Calculated properties

We ran HSE on B on Ga's site next to a vacancy of Ga in wurtzite GaN (P63mc) (charge -2, spin 1/2, about C1 symmetry, nucleus: Ga with 4 N at 1.93 to 1.99 Å, 4.36 Å from the atom with the most spin) (remark: the isotropic part lacks core polarization) and found that its isotropic hf interaction constant a of ⁶⁹Ga is 38.4 MHz and its axial hyperfine coupling constant b of ⁶⁹Ga (with A∥ = a + 2b) is 6.50 MHz.